First-principles data

When KCuZrS3 [Cmcm] is calculated with r²SCAN, the energy of the cheapest swap of two unlike atoms is 2.23 eV.
We ran r²SCAN on Mg2ZnTe3 [#9] and found that its energy of the cheapest swap of two unlike atoms is 0.01 eV.
When CuAu-I ordered In0.5Ga0.5As [#115] is calculated with r²SCAN+rVV10, the energy of the cheapest swap of two unlike atoms is -0.11 eV.
When TaGe2 [P6222] is calculated with r²SCAN, the energy of the cheapest swap of two unlike atoms is 3.87 eV.
When AgHg2InSe4 [#121] (elements: metals) is calculated with r²SCAN+rVV10, the energy of the cheapest swap of two unlike atoms is 0.15 eV.
We ran r²SCAN on Ta2Fe3Ga [#194] and found that its energy of the cheapest swap of two unlike atoms is 0.63 eV.
When Ga2Te3 [#9] is calculated with r²SCAN (remark: another defect is cheaper), the energy of the cheapest swap of two unlike atoms is 2.46 eV.
We ran r²SCAN+rVV10 on wurtzstannite Cu2CdGeS4 and found that its energy of the cheapest swap of two unlike atoms is 0.37 eV.